First-principles data

* vanadium copper rhenium arsenide V4CuRe3As4 in I4mm, tetragonal: PBEsol E_form -0.1 eV/atom
* palladium nickel germanide Pd2NiGe4 in R-3m, rhombohedral: HSE06 density of states within about 0.2 eV of the Fermi energy 0.292 states/eV per atom
* magnesium dicarbide in P42/mnm, tetragonal, +1% (001) biaxial strain: M06-2X calculated direct gap E_g,dir 6.770 eV
* indium aluminum phosphide In5Al3P8 in R3m, rhombohedral: r2SCAN hole effective mass m_h* harmonically averaged over directions 0.306 m0
* yttrium tin selenide Y2SnSe in R-3m, rhombohedral: r2SCAN density of states within about 0.2 eV of the Fermi energy 0.266 states/eV per atom, average band velocity magnitude at E_F 5.050 10⁵ m/s, Voigt–Reuss–Hill shear modulus 33.92 GPa, Young's modulus E in the Hill approximation 85.92 GPa, C11 94.37 GPa, C12 39.63 GPa
* TaMoZn4 intermetallic in F-43m, cubic, using the ZrMoZn4 cell parameters: r2SCAN density of states within about 0.2 eV of the Fermi energy 0.392 states/eV per atom, free-carrier plasma energy averaged over all directions 3.335 eV, orientation-averaged ρλ product 18.77 10⁻¹⁶ Ω m²
* indium trifluoride in R-3c, rhombohedral: PBEsol (remark: doubtful) Hill-averaged Poisson ratio 0.059
* NbNi2 intermetallic in Immm, orthorhombic: PBEsol v_t (polycrystal) 2.708 km s⁻¹, Debye temperature Θ_D from the average sound velocity 389.8 K